crystal & symmetry & case & method & remark & result \\
\hline
orthorhombic Au$_{4}$Ag$_{3}$Bi & Pmma, #51 & lithium replacing gold ($\mathrm{Li_{Au}}$) (site 1 of 2), 1 of 16 replaced & HSE06 hybrid DFT & - & density of electronic states g(E) within roughly 0.4 eV on either side of the Fermi level 0.234 states/eV per atom \\
monoclinic IrPt$_{4}$NiSi$_{4}$ & Pm, #6 & - & DFT (PBEsol) & - & density of electronic states g(E) within roughly 0.4 eV on either side of the Fermi level 0.398 states/eV per atom \\
monoclinic Pt2IrRuLa8 & P2/m, no. 10 & neutral point defect Ru_Pt, 24 atoms per supercell & optB88-vdW & - & density of electronic states g(E) within roughly 0.4 eV on either side of the Fermi level 0.937 states/eV per atom \\
hexagonal Ta$_{2}$IrGa$_{3}$ & P6$_{3}$/mmc, #194 & niobium replacing tantalum ($\mathrm{Nb_{Ta}}$), 1 of 12 replaced & GAM & - & density of electronic states g(E) within roughly 0.4 eV on either side of the Fermi level 0.506 states/eV per atom \\
LuAuIn & P31m & Ga substituting for Au (next to 3 In and 6 Lu), 1 in 9 & r2SCAN meta-GGA & - & density of electronic states g(E) within roughly 0.4 eV on either side of the Fermi level 0.340 states/eV per atom \\
orthorhombic BaSrCd$_{2}$Hg$_{2}$ & Imm2, #44 & - & r2SCAN+rVV10 & - & density of electronic states g(E) within roughly 0.4 eV on either side of the Fermi level 0.655 states/eV per atom \\
monoclinic Mg$_{2}$La$_{3}$In$_{4}$ & C2/m, #12 & neutral lanthanum-site vacancy ($\mathrm{V_{La}}$) (site 2 of 2), 36 atoms/cell & r2SCAN meta-GGA & - & density of electronic states g(E) within roughly 0.4 eV on either side of the Fermi level 0.623 states/eV per atom \\
Ba5Ag3 & Fmmm & neutral Ag vacancy (site 1 of 3), 32-atom cell & DFT (PBEsol) & - & density of electronic states g(E) within roughly 0.4 eV on either side of the Fermi level 1.030 states/eV per atom \\
trigonal AuSnAs & P3m1, #156 & - & BEEF-vdW & - & density of electronic states g(E) within roughly 0.4 eV on either side of the Fermi level 0.507 states/eV per atom \\
cubic NbIr$_{7}$ & Fm$\bar{3}$m, #225 & silver replacing iridium ($\mathrm{Ag_{Ir}}$) (next to 12 Ir), 1 of 28 replaced & r2SCAN+SOC & - & density of electronic states g(E) within roughly 0.4 eV on either side of the Fermi level 0.705 states/eV per atom \\
trigonal CoCu$_{6}$Al$_{3}$ & P3m1, #156 & lithium replacing copper ($\mathrm{Li_{Cu}}$) (site 5 of 6), x_Li = 4.17% & DFT (PBEsol) & - & density of electronic states g(E) within roughly 0.4 eV on either side of the Fermi level 0.445 states/eV per atom; spin polarisation in the vicinity of the Fermi level -23.70 %; net spin magnetic moment per cell 3.959 μB; maximum atom-resolved spin moment 1.025 μB \\
cubic UCu$_{5}$ & F$\bar{4}$3m, #216 & neutral uranium-site vacancy ($\mathrm{V_{U}}$), 24 atoms/cell & DFT (PBEsol) & doubtful & density of electronic states g(E) within roughly 0.4 eV on either side of the Fermi level 1.233 states/eV per atom; maximum atom-resolved spin moment 1.485 μB \\
tetragonal Cu$_{3}$BiS$_{4}$ & I$\bar{4}$2m, #121 & cobalt replacing copper ($\mathrm{Co_{Cu}}$) (site 1 of 2), x_Co = 8.33% & DFT (PBEsol) & - & density of electronic states g(E) within roughly 0.4 eV on either side of the Fermi level 0.554 states/eV per atom \\
triclinic Ca$_{2}$Ru$_{3}$O$_{8}$ & P1, #1 & fluorine replacing oxygen ($\mathrm{F_{O}}$) (site 7 of 8), 1 of 16 replaced & DFT (PBEsol) & doubtful: the moment doesn't fit the electron count, so bands are partly filled on this k-mesh & density of electronic states g(E) within roughly 0.4 eV on either side of the Fermi level 0.537 states/eV per atom; spin polarisation in the vicinity of the Fermi level -7.07 %; net spin magnetic moment per cell 2.012 μB; maximum atom-resolved spin moment 0.888 μB \\
orthorhombic Y$_{3}$CuO & Cmcm, #63 & neutral oxygen-site vacancy ($\mathrm{V_{O}}$), 30 atoms/cell & BEEF-vdW & - & density of electronic states g(E) within roughly 0.4 eV on either side of the Fermi level 0.864 states/eV per atom \\
rhombohedral Sc$_{2}$Pd$_{2}$Sn & R$\bar{3}$m, #166 & neutral antisite scandium on the palladium sublattice ($\mathrm{Sc_{Pd}}$), 35 atoms/cell & DFT (PBEsol) & - & density of electronic states g(E) within roughly 0.4 eV on either side of the Fermi level 0.498 states/eV per atom \\